Crystal & Symmetry & Case & Theory & Electrical resistivity due to phonon scattering at 77 K in the Ziman approximation, using r2SCAN with any correction for spin-orbit interaction [μΩ cm] \\
\hline
hexagonal Bi1 Te2 Zr3 & P$\bar{6}$2m, #189 & spin-orbit: if heavy & the Boltzmann equation for a metal (r2SCAN, scaled by Ziman's formula, with PBEsol's spin-orbit correction) & 11.06 \\